formula & symmetry & case & theory & remark & result \\
\hline
single adsorbed Mo atom on Mo(110) surface-alloyed with Mn to 25% of the top layer & - & - & transition-state theory on PBEsol & not checked against measurements; the added element's arrangement is assumed & rate constant k$_{hop}$(25 °C) per path, easiest direction 4.5e-07 s⁻¹; rate constant k$_{hop}$(100 °C) per path, easiest direction 0.0026 s⁻¹; rate constant k$_{hop}$(250 °C) per path, easiest direction 50 s⁻¹; rate constant k$_{hop}$(400 °C) per path, easiest direction 12000 s⁻¹ \\
amorphous In-Ga-Zn oxide (In:Ga:Zn = 5:1:3) & - & O vacancy holding one H (charge 0; as H on metal; the missing O was bonded to 2 In, 1 Ga and 1 Zn; nearest metals In at 2.0 Å, In at 2.0 Å, In at 2.6 Å, In at 3.3 Å and Ga at 3.5 Å) & DFT-HSE06 & not checked against measurements; a learned potential made the glass; the structure isn't a minimum in HSE06; it may ionize in a larger cell & energy above the average of the two neighbouring charge states (positive values indicate a form that is never stable) 1.26 eV \\
orthorhombic Pd$_{3}$Pb$_{2}$Te$_{2}$ & Pmmn & r²SCAN meta-GGA geometry, axes labelled b, c, a from longest to shortest & DFT-HSE06 & - & product of bulk resistivity and electron mean free path for current along a, with constant mean free path 30.9 ×10⁻¹⁶ Ω m²; ρ₀λ product along b (constant mean free path approximation) 29.2 ×10⁻¹⁶ Ω m²; c-axis ρ₀λ figure of merit in the constant-mean-free-path approximation 53.8 ×10⁻¹⁶ Ω m²; resistivity times electron mean free path (same λ for all states, from the directional mean of the conductivity) 35.2 ×10⁻¹⁶ Ω m² \\
aqueous reaction H3PO4 + Ga(OH)2(OGaF2(H2O))(H2O) → P(O)(OH)2(OGaF2(H2O)) + Ga(OH)3(H2O) & - & 1 M in pure H2O, no dissociation, no explicit solvent waters & LC-ωPBE-D3(BJ)/SMD//B3LYP-D4 & checked against only a few measurements & ΔG$_{rxn}$ at 25 °C 9.7 kJ/mol \\
methylated amorphous SiO2 (a model of SiOCH), with 2.8 Si-CH3 and 1.4 OH per nm² & - & reaction O-H* + Ru(PhEt)(Et-chd) → O-Ru(PhEt)(Et-chd·H)* (Ru(PhEt)(Et-chd) = (1-ethyl-1,4-cyclohexadiene)(ethylbenzene)ruthenium), 1.45 nm² cell, gas at 10 Pa & transition-state theory on rev-vdW-DF2//r2SCAN+rVV10 & this method missed its lab check on sticking probabilities; a lower path may exist; one patch of a glass that a learned potential made; the slab may have a lower form; with estimated vibrations & log10 of the surface reaction rate constant relative to the adsorbed state, k in s⁻¹, T = 250 °C -0.4 \\
the gas-phase dissociative electron attachment e⁻ + Ir(CO)3(NO) → Ir(CO)3⁻ + NO & - & - & B2GP-PLYP-D3(BJ)//ωB97X-D3(BJ) & not checked against measurements & minimum energy thermochemically required for the reaction at 0 K -0.27 eV \\
Pca2₁ ZrO$_{2}$ & - & -2% biaxially strained (001) film, homogeneous polarization reversal along the T-phase path & HSE06 on r2SCAN+rVV10 geometries & - & theoretical bandgap (at the transition state) 5.85 eV \\
diamond cubic silicon & - & complex of Ge at a substitutional site and a native Si interstitial, charge -1, spin 1/2, about Cs symmetry, nucleus: Si with 4 Si at 2.35 to 2.37 Å, 5.24 Å from the atom with the most spin, mean of 2 alike & DD-PBE0 on HSE06 geometries & probably depends on the cell's size; sensitive to the k-mesh; rough, as it's sensitive to the k-mesh; the isotropic part lacks core polarization & ²⁹Si isotropic hyperfine coupling constant -4.37 MHz; ²⁹Si anisotropic hyperfine parameter b (with A∥ = a + 2b) -1.52 MHz \\
zincite (zinc(II) oxide) & - & complex of a N-on-O substitution and the O vacancy, charge +1, atom: N with 4 Zn at 1.86 to 1.93 Å, part of the defect & PBEsol ΔSCF on r2SCAN geometries & such values missed their lab check & N 1s BE shift referenced to the nitrogen-on-oxygen defect with charge -1 1.02 eV \\
bare (0001)-oriented ruthenium surface & - & ordered monolayer of the alcohol C4H10O (R-OH → RO* + ½ H2, R = butyl) & BEEF-vdW on rev-vdW-DF2 geometries & this kind of calculation missed its lab check & surface density that minimises the energy per adsorbed molecule (3.97, 4.54 and 5.29 compared) 3.97 molecules/nm² \\
wurtzite AlN with Ga on 50% of the cation sites & - & stress-free, one quasi-random Al24Ga24N48 cell & DFT-r2SCAN & the same calculation in r2SCAN+rVV10 missed its lab check & k$_{t}$^2 2.9 % \\
the 180° domain wall on (10-10) in wurtzite CdS & - & the zigzag inversion boundary IDB* & r2SCAN+rVV10 & - & Cd mean bond length (domain interior) 2.534 angstrom; d$_{mean}$(Cd) at the domain wall 2.533 angstrom; ⟨d(Cd)⟩, saddle point of wall motion 2.518 angstrom \\